Computed values

- orthorhombic YFeAl (space group Amm2): r²SCAN free-carrier plasma frequency 1.45 eV, RMS Fermi velocity 1.61 ×10⁵ m/s, product of electrical resistivity ρ and carrier mean free path λ 40.4 ×10⁻¹⁶ Ω m², plasma frequency along the direction where it is lowest 1.27 eV, largest principal plasma frequency 1.59 eV, ρλ product along the best axis 33.5 ×10⁻¹⁶ Ω m²